Within PBEsol on HSE06 geometries, an Y vacancy in bixbyite yttrium sesquioxide (charge +1, spin 1, on the Y site with 6 O at a mean 2.28 Å, about C1 symmetry, nucleus: Y with 6 O at 2.17 to 2.40 Å, 2.4 Å from the atom with the most spin) (remark: the state is in doubt; the isotropic part lacks core polarization) is found to have an A_iso(⁸⁹Y) of 1.75 MHz and a ⁸⁹Y uniaxial hyperfine constant (A∥ − a_iso)/2 of -0.28 MHz.